Simulation summary

Hf3 N1 Zr6 (0 6 1) (Cmc2_1, No. 36), slab: large
functional: BEEF-vdW, on RPBE's structures
BEEF-vdW fluorine adsorption energy E_ads: -3.024 eV